With r2SCAN+rVV10, we obtain for monoclinic AgSe2 [C2/m, #12] a mean Bader atomic volume of silver of 18.2 Å^3 and a mean Bader atomic volume of selenium of 25.6 Å^3.

Calculations on orthorhombic Be4H7Br [Pmn21, #31] with r²SCAN yield a mean Bader atomic volume of beryllium of 2.1 Å^3, a mean Bader atomic volume of hydrogen of 11.4 Å^3 and a mean Bader atomic volume of bromine of 34.1 Å^3.

With r²SCAN, we obtain for orthorhombic Y3Ag5Zn6 [Immm, #71] a mean Bader atomic volume of yttrium of 16.7 Å^3, a mean Bader atomic volume of silver of 23.0 Å^3 and a mean Bader atomic volume of zinc of 16.6 Å^3.

Calculations on orthorhombic Ta2Ru5As [Pbam, #55] with r²SCAN yield a mean Bader atomic volume of tantalum of 12.2 Å^3, a mean Bader atomic volume of ruthenium of 15.5 Å^3 and a mean Bader atomic volume of arsenic of 14.3 Å^3.

Calculations on orthorhombic CoZnSb [Pnma, #62] with r²SCAN yield a mean Bader atomic volume of cobalt of 12.6 Å^3, a mean Bader atomic volume of zinc of 13.5 Å^3 and a mean Bader atomic volume of antimony of 23.7 Å^3.

With r²SCAN, we obtain for Pt7InGe2 [I4/mmm] a mean Bader atomic volume of platinum of 18.5 Å^3, a mean Bader atomic volume of indium of 13.0 Å^3 and a mean Bader atomic volume of germanium of 10.7 Å^3.

With r2SCAN+rVV10, we obtain for rhombohedral cadmium dibromide [R-3m, #166] a mean Bader atomic volume of cadmium of 16.8 Å^3 and a mean Bader atomic volume of bromine of 34.5 Å^3.

Calculations on monoclinic boron trisulfide [Cc, #9] with r²SCAN yield a mean Bader atomic volume of boron of 3.8 Å^3 and a mean Bader atomic volume of sulfur of 21.2 Å^3.

Calculations on C6H8N2O2S [P-1] with r2SCAN+rVV10 yield a mean Bader atomic volume of carbon of 7.5 Å^3, a mean Bader atomic volume of hydrogen of 5.5 Å^3, a mean Bader atomic volume of oxygen of 17.9 Å^3, a mean Bader atomic volume of nitrogen of 12.6 Å^3 and a mean Bader atomic volume of sulfur of 30.0 Å^3.

With r²SCAN, we obtain for ScRuRhIn [Pmmm] a mean Bader atomic volume of scandium of 9.8 Å^3, a mean Bader atomic volume of ruthenium of 19.9 Å^3, a mean Bader atomic volume of rhodium of 19.7 Å^3 and a mean Bader atomic volume of indium of 15.8 Å^3.

With r²SCAN, we obtain for orthorhombic Ba3Mg4In4 [Immm, #71] a mean Bader atomic volume of barium of 30.9 Å^3, a mean Bader atomic volume of magnesium of 12.4 Å^3 and a mean Bader atomic volume of indium of 52.2 Å^3.

With r²SCAN, we obtain for tetragonal Ca2LaAg [P4mm, #99] a mean Bader atomic volume of calcium of 26.9 Å^3, a mean Bader atomic volume of lanthanum of 42.3 Å^3 and a mean Bader atomic volume of silver of 40.8 Å^3.